First-principles data

According to r²SCAN, Ba2Ga3Al4Ge (P-4m2) has a Re εr at 633 nm wavelength of 5.3 and an imaginary dielectric function ε2(633 nm) of 28.
According to r²SCAN+rVV10, Y8Si3AsTe4 (R-3m) has a Re εr at 633 nm wavelength of 6.7 and an imaginary dielectric function ε2(633 nm) of 11.
At the r²SCAN level, LaMg3 (P6_3/mmc) shows a Re εr at 633 nm wavelength of -10 and an imaginary dielectric function ε2(633 nm) of 22.
At the r²SCAN level, TiV2C2 (Immm) shows a Re εr at 633 nm wavelength of 5.1 and an imaginary dielectric function ε2(633 nm) of 22.
At the r²SCAN level, CoNi2PdN (P4/mmm) shows a Re εr at 633 nm wavelength of -2.9 and an imaginary dielectric function ε2(633 nm) of 16.
According to r²SCAN, NbWPd (P4/nmm) has a Re εr at 633 nm wavelength of 11 and an imaginary dielectric function ε2(633 nm) of 34.
At the r²SCAN level, ScNi4Si (Cmmm) shows a Re εr at 633 nm wavelength of -6.3 and an imaginary dielectric function ε2(633 nm) of 16.
At the r²SCAN level, Pa3P4 (I-43d) shows a Re εr at 633 nm wavelength of 17 and an imaginary dielectric function ε2(633 nm) of 14.
At the r²SCAN level, Zr3Pd4P3 (Pnma) shows a Re εr at 633 nm wavelength of 9.3 and an imaginary dielectric function ε2(633 nm) of 23.
According to r²SCAN, Hf2ZnGa3 (Cmmm) has a Re εr at 633 nm wavelength of 5.9 and an imaginary dielectric function ε2(633 nm) of 21.
At the r²SCAN level, La2Cu3InSn4 (P-4m2) shows a Re εr at 633 nm wavelength of 2.1 and an imaginary dielectric function ε2(633 nm) of 24.
At the r²SCAN level, Rh4In3Sn (I4/mmm) shows a Re εr at 633 nm wavelength of 3.1 and an imaginary dielectric function ε2(633 nm) of 14.
At the r²SCAN level, Ag3Bi2SnSe6 (C2/m) shows a Re εr at 633 nm wavelength of 25 and an imaginary dielectric function ε2(633 nm) of 13.
At the r²SCAN level, Sc6Ag5 (Immm) shows a Re εr at 633 nm wavelength of -2.9 and an imaginary dielectric function ε2(633 nm) of 8.1.
At the r²SCAN+rVV10 level, SrMnBi2 (I4/mmm) shows a Re εr at 633 nm wavelength of 5.1 and an imaginary dielectric function ε2(633 nm) of 8.1.
According to r²SCAN, DyPd2Ga (Pnma) has a Re εr at 633 nm wavelength of -2.6 and an imaginary dielectric function ε2(633 nm) of 20.
At the r²SCAN level, V4W5Mo (C2/m) shows a Re εr at 633 nm wavelength of -1.7 and an imaginary dielectric function ε2(633 nm) of 26.
At the r²SCAN level, Ta3CS3 (P2_1/m) shows a Re εr at 633 nm wavelength of 9.8 and an imaginary dielectric function ε2(633 nm) of 19.
At the r²SCAN level, La2MnCuN (P4/mmm) shows a Re εr at 633 nm wavelength of 0.52 and an imaginary dielectric function ε2(633 nm) of 14.
According to r²SCAN, half-Heusler MgPdSb has a Re εr at 633 nm wavelength of -2.7 and an imaginary dielectric function ε2(633 nm) of 1.4.
At the r²SCAN level, La2IrPd3Si4 (P-4m2) shows a Re εr at 633 nm wavelength of -1.8 and an imaginary dielectric function ε2(633 nm) of 15.
At the r²SCAN level, LaMgSn (P4/nmm) shows a Re εr at 633 nm wavelength of 10 and an imaginary dielectric function ε2(633 nm) of 23.
At the r²SCAN level, Hf3Zr3RhBi2 (P-62m) shows a Re εr at 633 nm wavelength of 1.3 and an imaginary dielectric function ε2(633 nm) of 21.
According to r²SCAN, ThRhGa (P-62m) has a Re εr at 633 nm wavelength of 0.27 and an imaginary dielectric function ε2(633 nm) of 20.